Computed values

Hf1 S8 Sn2 Ti1 (C2/m), +1.2% (001) biaxial strain / optPBE-vdW (remark: doubtful: the gap is so narrow that the bands may be crossed or inverted) / computed smallest direct gap: 0.032 eV
Al2 Ga3 P4 Sb1 (R3m) / PBEsol / elastic constant C44: 37.13 GPa / Poisson's ratio (Hill average): 0.271 / Vickers hardness (empirical estimate): 6.051 GPa / longitudinal speed of sound in a polycrystal: 5.732 km/s / transverse speed of sound in a polycrystal: 3.215 km/s / elastic Debye temperature: 381.4 K
SrGeBr6 (Fm-3m) / r²SCAN (remark: doubtful) / hole mass (harmonic mean over directions): 1.656 m_e
In1 Sc2 Se1 (R-3m) / r²SCAN / energy of formation: -1.14 eV per atom
Ag3 Ni1 Pt2 (C2/m) / r²SCAN / lattice constant a: 9.519 Å / lattice constant b: 2.779 Å / lattice constant c: 7.690 Å / density: 13.99 g/cm³ / mean distance to the nearest neighbour: 2.696 Å / β of the conventional cell: 115.6 °
ZnGaAlSe2TeS (P1) / GW (G0W0@r2SCAN) / computed band gap: 2.78 eV
BaTiTe3 (P3m1) / WC / computed smallest direct gap: 0.358 eV
Au1 Ni2 Ti2 (P4/mbm) / PBEsol / lattice constant a: 6.749 Å / lattice constant c: 3.005 Å / density: 9.948 g/cm³ / mean distance to the nearest neighbour: 2.480 Å
C2H4N2NiO4 (P2_1/c) / rVV10 (remark: not the ground state) / mean distance from the O site to its first shell of neighbours: 1.305 Å
Re1 S6 Se2 Ta3 (Imm2), +1.5% (010) biaxial strain / HISS / density of states within about 0.4 eV of the Fermi level: 0.279 states/eV per atom
Ag3 Au4 Mn2 (C2/m) / PBEsol+DMFT / largest lasting moment of a d shell in the paramagnet: 3.925 μB / largest instantaneous moment of a d shell: 3.998 μB
half-Heusler TiPtGe / M11-L / computed band gap: 1.10 eV
Al1 Pd3 (Pm-3m) / LDA (remark: doubtful: it includes the strain energy of another functional's geometry) / energy of formation: -0.62 eV per atom
Ba1 O8 Sr3 (Pmm2), shear strain of +1.12% between the [001] and [100] directions / DD-r2SCANH / computed band gap: 6.04 eV
Ba2Ca2PBiS (I4mm) / HSE06 / computed smallest direct gap: 0.972 eV / hole mass (harmonic mean over directions): 0.299 m_e
Al5 As3 P1 Sb1 (C222), 40% unlike-species pairs, C2 ordering / PBEsol / mean electron mass: 0.22 electron masses
Co6 Mn5 Pt1 (Cmmm) / PBEsol / net moment: 1.77 μB per atom
Cr3Te2Se2 (C2/m), no spin / r²SCAN / lattice constant a: 13.65 Å / lattice constant b: 3.426 Å / lattice constant c: 6.290 Å / density: 7.281 g/cm³ / mean distance to the nearest neighbour: 2.435 Å
S3 Se1 Sn4 (Amm2), under an applied pressure of 3 GPa / r2SCAN+rVV10 / lattice constant a: 8.083 Å / lattice constant b: 4.055 Å / lattice constant c: 11.25 Å / density: 5.853 g/cm³ / mean distance to the nearest neighbour: 2.601 Å / shortest distance from Se to its first shell of neighbours: 2.691 Å
La1 Pd2 Sb1 (Fm-3m) / PBEsol / lowest optical phonon at the zone centre (negative if imaginary): 44.85 cm⁻¹
Sc2SnS4 (Cmcm) / MACE-MPA-0 (machine-learned potential) / energy of formation: -1.46 eV per atom
In1 O3 Sb1 (Cm) / LDA (VWN) / computed band gap: 2.55 eV
Al1 As1 O4 (Cmcm) / PBEsol / energy of formation: -1.95 eV per atom [observed: Al1 As1 O4 (P3121): formation enthalpy = -1431.1 kJ/mol (298.15 K)]
Br3 I3 K2 S1 (Fmm2) / HSE06 / computed smallest direct gap: 1.867 eV